Within r2SCAN, BeNb2O4 (space group Pm, monoclinic) is found to have an E_form of -2.56 eV/atom.
MoNiP2 (space group P63/mmc, hexagonal) was studied in r2SCAN, where its E_form equals -0.19 eV/atom.
LaZnSbO (space group P4/nmm) was studied in r2SCAN+rVV10, where its E_form equals -1.97 eV/atom.
Within r2SCAN, rock-salt YN (space group Fm-3m) is found to have an E_form of -1.96 eV/atom. Experimentally, YN (Fm-3m) has a formation enthalpy of -71.5 kcal/mol (fcc, 298 K).
Ta2Se (space group P4/nmm, tetragonal) was studied in optB86b-vdW, where its E_form equals -0.46 eV/atom.
Li5S2Cl (space group Imm2, orthorhombic) was studied in r2SCAN, where its E_form equals -1.52 eV/atom.
Within r2SCAN, LiAu2 (space group I4/mmm, tetragonal) is found to have an E_form of -0.36 eV/atom.
Pb2TiO4 (space group Imm2, orthorhombic) was studied in vdW-DF-cx, where its E_form equals -2.03 eV/atom.
NeIn (space group P-3m1) was studied in r2SCAN+rVV10, where its E_form equals 0.05 eV/atom.
Within r2SCAN, TiCu2 (space group Cmcm, orthorhombic) is found to have an E_form of -0.13 eV/atom.
W2O5Cl2 (space group C2/m, monoclinic) was studied in r2SCAN+D4, where its E_form equals -2.04 eV/atom.
Within r2SCAN, YPd (space group Cmcm) is found to have an E_form of -0.92 eV/atom. Experimentally, YPd (phase not stated) has a formation enthalpy of -190 kJ/mol (298 K, high temperature calorimetry).
defect chalcopyrite ZnAl2Te4 was studied in r2SCAN+rVV10, where its E_form equals -0.55 eV/atom.
Within r2SCAN+rVV10, Na2Mo2O7 (space group Cmce) is found to have an E_form of -2.22 eV/atom. Experimentally, it has a formation enthalpy of -2361 kJ/mol (orthorhombic, 298 K).
Within r2SCAN, Na2Ca2N (space group P-3m1, trigonal) is found to have an E_form of -0.53 eV/atom.
Within r2SCAN, LiMg2AlS4 (space group P3m1, trigonal) is found to have an E_form of -1.50 eV/atom.
Within r2SCAN, MgZn(SeCN)4 (space group P-1, triclinic) is found to have an E_form of 0.02 eV/atom.
Sr2Nb2O7 (space group Ima2, orthorhombic) was studied in r2SCAN, where its E_form equals -3.17 eV/atom.
Within r2SCAN, CaHgB4O8 (space group P-1, triclinic) is found to have an E_form of -2.42 eV/atom.
Within r2SCAN, Ta2CoNiH3 (space group Cm, monoclinic) is found to have an E_form of -0.13 eV/atom.
KBi2O2F3 (space group P4/nmm) was studied in r2SCAN, where its E_form equals -2.18 eV/atom.
Within r2SCAN, K3(NO2)2I (space group C2/m, monoclinic) is found to have an E_form of -1.12 eV/atom.
Within r2SCAN+rVV10, NaAlSiTe4 (space group I222, orthorhombic) is found to have an E_form of -0.50 eV/atom.
Cd9Te8Cl2 (space group C2) was studied in r2SCAN+rVV10, where its E_form equals -0.61 eV/atom.